Computed values

## CSi9 [I-4]
DFT-PBE results
single-crystal elastic constant C13: 67.69 GPa
single-crystal elastic constant C33: 179.6 GPa
single-crystal elastic constant C44: 89.68 GPa
Poisson's ratio νH in the Hill approximation: 0.213
Vickers hardness (empirical model): 11.09 GPa
isotropic aggregate VP: 9.058 km s⁻¹

## rhombohedral Mg2Cd2SeTe3 [R3m]
DFT-PBE results
single-crystal elastic constant C13: 24.54 GPa
single-crystal elastic constant C33: 61.51 GPa
single-crystal elastic constant C44: 11.32 GPa
Poisson's ratio νH in the Hill approximation: 0.340
isotropic aggregate VP: 3.453 km s⁻¹
polycrystalline shear wave velocity: 1.699 km s⁻¹

## CdInAlO4 [R3m]
DFT-PBEsol results
single-crystal elastic constant C13: 127.2 GPa
single-crystal elastic constant C33: 291.0 GPa
single-crystal elastic constant C44: 23.62 GPa
Poisson's ratio νH in the Hill approximation: 0.390
isotropic aggregate VP: 5.901 km s⁻¹
polycrystalline shear wave velocity: 2.507 km s⁻¹

## tetragonal B2NP [P-4m2]
PBE+D3(BJ) results
single-crystal elastic constant C13: 108.5 GPa
single-crystal elastic constant C33: 507.9 GPa
single-crystal elastic constant C44: 254.0 GPa
Poisson's ratio νH in the Hill approximation: 0.131
Vickers hardness (empirical model): 33.38 GPa
isotropic aggregate VP: 12.73 km s⁻¹

## tetragonal HfZrSi2S8 [I-4m2]
DFT-PBEsol results
single-crystal elastic constant C13: 62.00 GPa
single-crystal elastic constant C33: 234.5 GPa
single-crystal elastic constant C44: 47.90 GPa
Poisson's ratio νH in the Hill approximation: 0.294
isotropic aggregate VP: 6.193 km s⁻¹
polycrystalline shear wave velocity: 3.348 km s⁻¹

## trigonal MgCd2ZnS4 [P3m1]
DFT-PBEsol results
single-crystal elastic constant C13: 46.42 GPa
single-crystal elastic constant C33: 105.2 GPa
single-crystal elastic constant C44: 16.68 GPa
Poisson's ratio νH in the Hill approximation: 0.361
isotropic aggregate VP: 4.705 km s⁻¹
polycrystalline shear wave velocity: 2.192 km s⁻¹

## CdHgI4 [P-4m2]
PBE+D3 results
single-crystal elastic constant C13: 10.57 GPa
single-crystal elastic constant C33: 16.20 GPa
single-crystal elastic constant C44: 6.93 GPa

## ZrTaC2 [P4/mmm]
DFT-PBE results
single-crystal elastic constant C13: 115.2 GPa
single-crystal elastic constant C33: 626.1 GPa
single-crystal elastic constant C44: 186.8 GPa
Poisson's ratio νH in the Hill approximation: 0.203
isotropic aggregate VP: 7.317 km s⁻¹
polycrystalline shear wave velocity: 4.465 km s⁻¹

## SrZn2Ag [P4/mmm]
DFT-PBEsol results
single-crystal elastic constant C13: 42.06 GPa
single-crystal elastic constant C33: 87.27 GPa
single-crystal elastic constant C44: 26.07 GPa
Poisson's ratio νH in the Hill approximation: 0.335

## hexagonal InGaS2 [P-6m2]
PBE+D3(BJ) results
single-crystal elastic constant C13: 12.18 GPa
single-crystal elastic constant C33: 38.16 GPa
single-crystal elastic constant C44: 10.51 GPa

## trigonal ZnCdHgSe3 [P3m1]
DFT (r2SCAN) results
single-crystal elastic constant C13: 38.50 GPa
single-crystal elastic constant C33: 96.42 GPa
single-crystal elastic constant C44: 15.11 GPa
Poisson's ratio νH in the Hill approximation: 0.354
isotropic aggregate VP: 3.498 km s⁻¹
polycrystalline shear wave velocity: 1.663 km s⁻¹

## trigonal Mg3Cd3S5Se [P3m1]
DFT-PBE results
single-crystal elastic constant C13: 37.05 GPa
single-crystal elastic constant C33: 82.92 GPa
single-crystal elastic constant C44: 15.86 GPa